Calculated properties

[rev-vdW-DF2] α-cristobalite SiO2(101) surface with 4.9 single silanol groups per nm², band of the Si-O stretch of OH bonded to Si (the lower in wavenumber of 2 such; one mode per cell) at the reacting site after the step O-H* + Hf(MeCp)2Me(OMe) → O-Hf(MeCp)2(OMe)* + CH4, lateral cell size 1.6 nm² (remark: the product may have lower forms): d_avg of the bonds involved in the stretching mode = 1.635 Å
[PBEsol] OH-terminated monoclinic HfO2(001) (7.6 bridging OH nm⁻²), band of the antisymmetric Hf-O stretch of OH bonded to two Hf (mixed with the antisymmetric Hf-O stretch of O bonded to two Hf and Mo; 2 modes per cell) at the reacting site before the step O-H* + O-MoO2Cl* → (O)2MoO2* + HCl (earlier: MoO2Cl2 binds at O-H and loses Cl as HCl), lateral cell size 1.1 nm²: d_avg of the bonds involved in the stretching mode = 2.080 Å
[rev-vdW-DF2] amorphous InGaZnO4 with 6.9 OH/nm², band of the antisymmetric Zr-O stretch of OH bonded to In and Zr (mixed with the bend of OH bonded to In and Zr; one mode per cell) at the reacting site after the step O-ZrCl3* + H2O → O-ZrCl2(OH)* + HCl (earlier: ZrCl4 binds at O-H and loses Cl as HCl), lateral cell size 1.2 nm² (remark: one small patch, and a learned potential made the glass; other bonds also changed, which the equation doesn't show; the product may have lower forms): d_avg of the bonds involved in the stretching mode = 2.131 Å
[r2SCAN+rVV10] bare Ru(0001) surface, band of the antisymmetric C-H stretch of CH3 bonded to Al (2 modes per cell) at the reacting site after the step AlMe2(OiPr) → AlMe(OiPr)* + Me*, lateral cell size 1.0 nm² (remark: the product may have lower forms): d_avg of the bonds involved in the stretching mode = 1.095 Å, longitudinal interatomic force constant (Cartesian IFC) of the bond = 29.9 eV/Å²
[PBEsol] β-Si3N4(0001) with 6.0 NH2 and 6.0 NH per nm², band of the symmetric N-H stretch of weakly hydrogen-bonded NH2 bonded to Si (3 modes per cell) at the reacting site before the step N-H* + Ru(EtCp)(dmpd) → N-Ru(EtCp)* + Hdmpd (dmpd = 2,4-dimethylpentadienyl), 1.5 nm² cell: d_avg of the bonds involved in the stretching mode = 1.023 Å
[rev-vdW-DF2] bare Al(111), band of the symmetric C-H stretch of CH3 bonded to Si (3 modes per cell) at the reacting site before the step SiMe3* → SiMe2* + Me* (earlier: SiMe3(NMe2) dissociates at its bond to NMe2), 1.1 nm² cell: d_avg of the bonds involved in the stretching mode = 1.104 Å
[PBEsol] bare Ir(111), band of the C-H stretch of CH bonded to two C and Ru (5 modes per cell) at the reacting site after the step RuCp2 → Ru(C5H5)* + C5H5*, 1.0 nm² cell (remark: the product may have lower forms): d_avg of the bonds involved in the stretching mode = 1.091 Å
[rev-vdW-DF2] hydroxylated α-Al2O3(0001) slab bearing 15.3 bridging OH per square nanometer of surface, band of the O-H stretch of weakly hydrogen-bonded OH bonded to two Al (the higher in wavenumber of 2 such; one mode per cell) at the reacting site before the step O-SiMe3* + Al2Me6 → O-Al2Me5* + SiMe4 (earlier: SiMe3(NMe2) binds at O-H and loses NMe2 as HNMe2), lateral cell size 1.4 nm²: d_avg of the bonds involved in the stretching mode = 0.966 Å
[rev-vdW-DF2] Si (001) (2×1 phase, H-capped elsewhere), band of the antisymmetric C-H stretch of CH3 bonded to Si (2 modes per cell) at the reacting site after the step SiH3CH3(g) → SiH3* + CH3* (at the two atoms of one dimer (bare Si and bare Ge)), lateral cell size 2.4 nm² (remark: the product may have lower forms): d_avg of the bonds involved in the stretching mode = 1.103 Å
[PBEsol] clean (-111) surface of ZrO2 in the monoclinic phase, band of the antisymmetric Si-C stretch of CH3 bonded to Si (mixed with the rock of CH3 bonded to Si; 2 modes per cell) at the reacting site after the step SiMe3(NMe2) → SiMe3* + NMe2*, lateral cell size 1.3 nm² (remark: the product may have lower forms): d_avg of the bonds involved in the stretching mode = 1.872 Å
[r2SCAN+rVV10] GaAs(110) slab with a single H adsorbed on every top-layer As and a single OH on every top-layer Ga, band of the Ga-O stretch of OH bonded to Ga (5 modes per cell) at the reacting site before the step O-H* + MoO2Cl2 → O-MoO2Cl* + HCl, lateral cell size 1.4 nm²: d_avg of the bonds involved in the stretching mode = 1.823 Å, longitudinal interatomic force constant (Cartesian IFC) of the bond = 17.1 eV/Å²
[r2SCAN+rVV10] pristine rutile SnO2(110) surface, band of the symmetric Hf-O stretch of O bonded to Hf and two Sn (mixed with the skeletal bend at Sn bonded to six O; one mode per cell) at the reacting site after the step HfCl4 → HfCl3* + Cl*, lateral cell size 1.3 nm² (remark: the product may have lower forms): d_avg of the bonds involved in the stretching mode = 2.034 Å, longitudinal interatomic force constant (Cartesian IFC) of the bond = 9.7 eV/Å², fraction of the band's vibrational character from the assigned motion = 32 %
[rev-vdW-DF2] bare Cu(111) surface, band of the symmetric C-H stretch of CH3 bonded to N (2 modes per cell) at the reacting site after the step SiMe3(NMe2) → SiMe3* + NMe2*, lateral cell size 0.9 nm² (remark: the product may have lower forms): d_avg of the bonds involved in the stretching mode = 1.109 Å
[rev-vdW-DF2] MgO(111) bearing 13.1 bridging OH per nm², band of the Hf-O stretch of O bonded to Hf and three Mg (mixed with the Mg-O stretch of O bonded to Hf and three Mg; skeletal bend at Mg bonded to six O; one mode per cell) at the reacting site after the step O-H* + HfCl4 → O-HfCl3* + HCl, lateral cell size 0.9 nm² (remark: the product may have lower forms): d_avg of the bonds involved in the stretching mode = 1.938 Å
[PBEsol] θ-TaN(0001), with a full layer of NH in the places of the next N, band of the symmetric Ta-N stretch of NH bonded to three Ta (mixed with the skeletal bend at NH bonded to three Ta; 11 modes per cell), lateral cell size 0.9 nm² (remark: an idealized termination): d_avg of the bonds involved in the stretching mode = 2.093 Å
[r2SCAN+rVV10] OH-functionalized 4H-SiC(0001) with one group per top-layer Si atom, band of the Si-O stretch of OH bonded to Si (the higher in wavenumber of 2 such; one mode per cell) at the reacting site before the step O-H* + Hf(NMe2)4 → O-Hf(NMe2)3* + HNMe2, lateral cell size 1.0 nm² (remark: an idealized termination): d_avg of the bonds involved in the stretching mode = 1.654 Å, longitudinal interatomic force constant (Cartesian IFC) of the bond = 23.4 eV/Å²